First-principles data

PBEsol predicts that the (110) surface plane of VIr3In2 in P4/mmm, #123 (t_film = 6.2 Å) has a specific surface energy of 1.94 J m-2.
PBEsol gives a substitutional phosphorus impurity at the sulfur site (site 1 of 2) in Zn3S2Te in Cc, #9 (site fraction 1/12) (remark: doubtful) a total spin moment ms of the cell of 0.496 μB and a highest spin moment of any atom of 0.066 μB.
r²SCAN predicts that the (100) surface plane of ordered GaP0.8Sb0.2 in I-4, #82 (t_film = 13.2 Å) has a specific surface energy of 1.13 J m-2.
r2SCAN+D3(BJ)-ATM predicts that the (100) surface plane of Rh3Pt in I4/mmm, #139 (t_film = 7.6 Å) has a specific surface energy of 2.79 J m-2.